Simulation summary

At the transition-state theory on ωB97M-V//r2SCAN+rVV10 with a CCSD(T) cluster correction level, the reaction O-H* + InMe3 → O-InMe2* + CH4 (first ligand exchange) on α-quartz SiO2(0001) with 9.7 geminal silanols per nm² (1.44 nm² cell) (remark: r2SCAN+rVV10 missed its lab check on barriers) shows a log10 of the rate of crossing the barrier in s⁻¹ (from the gas at 1 Torr, per free site, 100 °C) of 0.8, a log10 of the rate of crossing the barrier in s⁻¹ (from the gas at 1 Torr, per free site, 200 °C) of 0.6, a log10 of the rate of crossing the barrier in s⁻¹ (from the gas at 1 Torr, per free site, 300 °C) of 0.5, a log10 of the rate of crossing the barrier in s⁻¹ (from the gas at 1 Torr, per free site, 400 °C) of 0.5, a log10 of the rate constant of crossing the barrier in s⁻¹ (from the adsorbed state, 100 °C) of 4.1 and a log10 of the rate constant of crossing the barrier in s⁻¹ (from the adsorbed state, 200 °C) of 5.9.